First-principles data

## Tl2GeS3 [P-1]
r2SCAN+rVV10 results
energy of formation: -0.5 eV per atom

## Ti3FeBe3Si2 [No. 189]
GGA-PBE results
energy of formation: -0.4 eV per atom

## CaVO3 [No. 15]
r2SCAN+U results
energy of formation: -2.9 eV per atom

## LuAgS2 [I41md]
HSE results
energy of formation: -1.5 eV per atom